Simulation summary

r²SCAN+rVV10 run on PrCaSiBr (R3m) (remark: 4f moments left out) finished: magnetic moment = 0.0 μB per atom
r²SCAN run on IrSr2O4 (P-62m) (remark: the magnetic order is undecided) finished: magnetic moment = 0.0 μB per atom; vs lab value: IrSr2O4 (K2NiF4 type): saturation moment per atom 0.02 μB (in a saturating field, weak ferromagnetism of canted antiferromagnet, isothermal magnetisation)